DFT results

Within RPBE ΔSCF on r2SCAN+rVV10 geometries, a Mo atom (in F5Mo; bonded to 5 F, and to Al of the surface) of the adsorbed product of the step MoF6 → MoF5* + F* on bare Al(111) surface (0.91 nm⁻² coverage) (remark: not checked against measurements; the product may have lower forms; about the mean of a spin-split line; less sure for a transition metal in a compound) is found to have a core-level Mo 3d5/2 binding-energy shift (relative to Mo bonded to 6 F in gaseous MoF6, after adding the adsorbate-free surface's work function) of -10.06 eV.
Within r2SCAN+rVV10, the band of the Si-H stretch of SiH bonded to three Si (one mode per cell) at the reacting site after the step Si2H6(g) → Si2H5* + H* (at the two atoms of one dimer (bare Si and bare Si)) on H/Si(001)-(2×1) (fully covered apart from the reacting sites) (cell area 2.4 nm²) (remark: the product may have lower forms) is found to have a mean length of the stretching bonds of 1.493 Å and a Cartesian force constant between the bond's two atoms (along the bond) of 16.1 eV/Å².
Within ωB97M(2)//PBE0-D3(BJ), the gas-phase reaction LaF3 + NH3 → LaF2(NH2) + HF (remark: not checked against measurements) is found to have a reaction enthalpy at 298 K of 139.5 kJ/mol.
An O atom (bonded to C, and to Ga of the surface; accepting an H bond from O) of intact adsorbed hexafluoroacetylacetone (enol) on am-InGaZnO4 with a surface OH concentration of 6.9 per nm² (0.86 nm⁻² coverage) was studied in HSE06 ΔSCF on r2SCAN+rVV10 geometries (remark: not checked against measurements; one small patch, and a learned potential made the glass; the surface is metastable, as it has a lower form; at best metastable, as a reacted form is lower; a bond of the surface opens), where its core-level O 1s binding-energy shift (relative to O bonded to C in gaseous Hhfac) equals -2.01 eV.